## Cs3As2Cl9 (P-3m1), electrons
HSE06+SOC results
Seebeck coefficient at 900 K (doping 1e+18 per cm³): -707 μV/K
Seebeck coefficient at 900 K (doping 1e+19 per cm³): -509 μV/K
Seebeck coefficient at 900 K (doping 1e+20 per cm³): -311 μV/K
Seebeck coefficient at 900 K (doping 1e+21 per cm³): -117 μV/K

## Cu4CdZnSn2S8 (P-42m), electrons
r2SCAN+SOC results
remark: The undoped crystal's own electrons and holes change the coefficient by 10 μV/K or more up to 10¹⁸ per cm³ at 600 K and up to 10¹⁹ at 900 K, and the second set's often at heavier doping and lower temperature too. Those values hang on the gap, and on giving electrons and holes the same relaxation time. r2SCAN usually makes a gap too narrow. HSE06 gives these bands a gap of 1.13 eV
Seebeck coefficient at 900 K (doping 1e+18 per cm³): -126 μV/K
Seebeck coefficient at 900 K (doping 1e+19 per cm³): -158 μV/K
Seebeck coefficient at 900 K (doping 1e+20 per cm³): -112 μV/K

## β-BaP2O6, hole transport
r2SCAN+SOC results
remark: The holes are so heavy that they may hop rather than move in bands, which the calculation assumes
Seebeck coefficient at 900 K (doping 1e+18 per cm³): 814 μV/K
Seebeck coefficient at 900 K (doping 1e+19 per cm³): 615 μV/K
Seebeck coefficient at 900 K (doping 1e+20 per cm³): 416 μV/K
Seebeck coefficient at 900 K (doping 1e+21 per cm³): 215 μV/K

## β-LaSc3(BO3)4 (R32, no. 155), electrons in the conduction band
r2SCAN+SOC results
remark: The electrons are so heavy that they may hop rather than move in bands, which the calculation assumes
Seebeck coefficient at 900 K (doping 1e+18 per cm³): -956 μV/K
Seebeck coefficient at 900 K (doping 1e+19 per cm³): -758 μV/K
Seebeck coefficient at 900 K (doping 1e+20 per cm³): -559 μV/K
Seebeck coefficient at 900 K (doping 1e+21 per cm³): -362 μV/K

## lanthanum tin oxide La3SnO6 (Cmc21, no. 36), hole transport
r2SCAN+SOC results
remark: The undoped crystal's own electrons and holes change the coefficient by 10 μV/K or more up to 10²⁰ per cm³ at 300 K, up to 10²⁰ at 600 K and up to 10²¹ at 900 K, and the second set's often at heavier doping and lower temperature too. Those values, of which some even have their sign reversed, hang on the gap, and on giving electrons and holes the same relaxation time. r2SCAN can close a real gap. HSE06 gives these bands no gap
Seebeck coefficient at 900 K (doping 1e+18 per cm³): 1 μV/K
Seebeck coefficient at 900 K (doping 1e+19 per cm³): 1 μV/K
Seebeck coefficient at 900 K (doping 1e+20 per cm³): 2 μV/K
Seebeck coefficient at 900 K (doping 1e+21 per cm³): -2 μV/K

## half-Heusler ThNiSn, electrons in the conduction band
HSE06+SOC results
Seebeck coefficient at 900 K (doping 1e+18 per cm³): -32 μV/K
Seebeck coefficient at 900 K (doping 1e+19 per cm³): -62 μV/K
Seebeck coefficient at 900 K (doping 1e+20 per cm³): -207 μV/K
Seebeck coefficient at 900 K (doping 1e+21 per cm³): -112 μV/K

## HfP2O6F2 (P-3m1, no. 164), electrons in the conduction band
HSE06+SOC results
Seebeck coefficient at 900 K (doping 1e+18 per cm³): -676 μV/K
Seebeck coefficient at 900 K (doping 1e+19 per cm³): -478 μV/K
Seebeck coefficient at 900 K (doping 1e+20 per cm³): -281 μV/K
Seebeck coefficient at 900 K (doping 1e+21 per cm³): -100 μV/K

## BaTiSi3O9 (P-6c2, no. 188), hole transport
HSE06+SOC results
Seebeck coefficient at 900 K (doping 1e+18 per cm³): 796 μV/K
Seebeck coefficient at 900 K (doping 1e+19 per cm³): 598 μV/K
Seebeck coefficient at 900 K (doping 1e+20 per cm³): 399 μV/K
Seebeck coefficient at 900 K (doping 1e+21 per cm³): 202 μV/K

## Sn2SiS4 (P21/c), electrons
HSE06+SOC results
Seebeck coefficient at 900 K (doping 1e+18 per cm³): -702 μV/K
Seebeck coefficient at 900 K (doping 1e+19 per cm³): -503 μV/K
Seebeck coefficient at 900 K (doping 1e+20 per cm³): -306 μV/K
Seebeck coefficient at 900 K (doping 1e+21 per cm³): -115 μV/K

## SrPtGe3 (I4mm), electrons
r2SCAN+SOC results
remark: The undoped crystal's own electrons and holes change the coefficient by 10 μV/K or more up to 10²¹ per cm³ at 300 K, up to 10²¹ at 600 K and up to 10²¹ at 900 K, and the second set's often at heavier doping and lower temperature too. Those values hang on the overlap, and on giving electrons and holes the same relaxation time. HSE06 gives these bands no gap
Seebeck coefficient at 900 K (doping 1e+18 per cm³): -10 μV/K
Seebeck coefficient at 900 K (doping 1e+19 per cm³): -11 μV/K
Seebeck coefficient at 900 K (doping 1e+20 per cm³): -11 μV/K
Seebeck coefficient at 900 K (doping 1e+21 per cm³): -12 μV/K

## barium strontium sulfide Ba5SrS6 (C2/m, no. 12), hole transport
r2SCAN+SOC results
Seebeck coefficient at 900 K (doping 1e+18 per cm³): 798 μV/K
Seebeck coefficient at 900 K (doping 1e+19 per cm³): 600 μV/K
Seebeck coefficient at 900 K (doping 1e+20 per cm³): 403 μV/K
Seebeck coefficient at 900 K (doping 1e+21 per cm³): 212 μV/K

## bismuth copper zirconium sulfide BiCuZrS4 (Imma, no. 74), hole transport
HSE06+SOC results
Seebeck coefficient at 900 K (doping 1e+18 per cm³): 492 μV/K
Seebeck coefficient at 900 K (doping 1e+19 per cm³): 466 μV/K
Seebeck coefficient at 900 K (doping 1e+20 per cm³): 276 μV/K
Seebeck coefficient at 900 K (doping 1e+21 per cm³): 114 μV/K

## scandium indium sulfide ScInS3 (P21/m, no. 11), hole transport
HSE06+SOC results
Seebeck coefficient at 900 K (doping 1e+18 per cm³): 670 μV/K
Seebeck coefficient at 900 K (doping 1e+19 per cm³): 472 μV/K
Seebeck coefficient at 900 K (doping 1e+20 per cm³): 280 μV/K
Seebeck coefficient at 900 K (doping 1e+21 per cm³): 127 μV/K

## MgZnTe2 (Pmn21), holes
HSE06+SOC results
Seebeck coefficient at 900 K (doping 1e+18 per cm³): 645 μV/K
Seebeck coefficient at 900 K (doping 1e+19 per cm³): 447 μV/K
Seebeck coefficient at 900 K (doping 1e+20 per cm³): 255 μV/K
Seebeck coefficient at 900 K (doping 1e+21 per cm³): 97 μV/K

## MoO2F2 (Cmcm, no. 63), hole transport
HSE06+SOC results
Seebeck coefficient at 900 K (doping 1e+18 per cm³): 755 μV/K
Seebeck coefficient at 900 K (doping 1e+19 per cm³): 557 μV/K
Seebeck coefficient at 900 K (doping 1e+20 per cm³): 358 μV/K
Seebeck coefficient at 900 K (doping 1e+21 per cm³): 162 μV/K

## Ag2In2Te3Se (C2), electrons
HSE06+SOC results
Seebeck coefficient at 900 K (doping 1e+18 per cm³): -336 μV/K
Seebeck coefficient at 900 K (doping 1e+19 per cm³): -164 μV/K